Simulation summary

Q: What does PBEsol+U give for Ba incorporated on the La sublattice (site 2 of 2) in La₂YScO₆ [R3] (1 in 6)?
A: The net spin moment of the cell is 0.996 μB and the largest spin moment on one atom is 0.166 μB.

Task: estimate the LDA result for Ba2CaB2Se3S3 [P1] (remark: doubtful: it includes the strain energy of another functional's geometry).
Answer: formation energy -1.31 eV per atom

Q: What does PBEsol give for a neutral vacancy on the Pd sublattice in Tl₂PdBr₄ [P4/mmm] (28-atom cell) (remark: doubtful)?
A: The calculated widest gap near the Fermi level is 0.654 eV.

Q: What does PET-MAD-S 1.6 (machine-learned potential) give for Hf₄Zr₄MoW₃Ir₄ [P4̄3m]?
A: The bulk modulus is 161 GPa.

Task: estimate the DD-r2SCANH result for a neutral Te-on-Mo antisite in WMoS3Te [R3m] (54-atom cell) (remark: doubtful: the moment doesn't fit the electron count, so bands are partly filled on this k-mesh).
Answer: calculated gap between filled and empty levels 0.000 eV, net spin moment of the cell 1 μB and largest spin moment on one atom 0.164 μB

Q: What does PBEsol give for Ba₂MgGa₄Al₃ [P4̄m2]?
A: The density of states within about 0.4 eV of the Fermi level is 0.308 states/eV per atom.

Task: estimate the PBEsol result for an Ag₃Al₅(110) slab [P4/mmm] (8.1 Å film) (remark: doubtful).
Answer: density of states within about 0.2 eV of the Fermi level 0.449 states/eV per atom

Q: What does r2SCAN+SOC give for Y₄RuCu₃ [P4/mmm] (remark: doubtful: it includes the strain energy of another functional's geometry)?
A: The formation energy is -0.29 eV per atom.

Q: What does r2SCAN+D3(BJ) give for a sheet of NbMo2S2Se4 [Cm] (1 layer)?
A: The density of states within about 0.2 eV of the Fermi level is 0.448 states/eV per atom.

Task: estimate the r²SCAN result for Bi substituting for V in A15 V3Au [Pm-3n] (1 in 24).
Answer: lattice constant a 4.883 Å, mean distance from the doped site to its 14 nearest neighbours 2.933 Å and change in volume per atom 2.706 %

Q: What does PBEsol give for Ag10AlCd [C2/m]?
A: The density of states within about 0.4 eV of the Fermi level is 0.278 states/eV per atom and the energy of mixing from Ag5Al and Ag5Cd in the C2/m structure is 1.209 meV/atom.

Task: estimate the DD-r2SCANH result for SrZrO3 [Pmc21].
Answer: median energy of the optical transitions 10.96 eV

Task: estimate the r²SCAN result for Zn incorporated on the Mo sublattice in δ1-MoN (3.7% Zn).
Answer: lattice constant a 2.861 Å, lattice constant c 2.841 Å, mean distance from the doped site to its 6 nearest neighbours 2.238 Å and change in volume per atom -0.050 %

Task: estimate the HSE06 result for AuAgCuIn [P3m1] (remark: doubtful: it includes the strain energy of another functional's geometry).
Answer: formation energy 0.04 eV per atom

Q: What does PBEsol give for Fe₅PtPdNi₃ [Amm2]?
A: The lowest optical phonon at the zone centre (negative if imaginary) is 102.4 cm⁻¹.

Q: What does PBEsol give for a neutral Ta vacancy in Ta2Pd [Fmmm] (27-atom cell)?
A: The density of states within about 0.4 eV of the Fermi level is 0.771 states/eV per atom.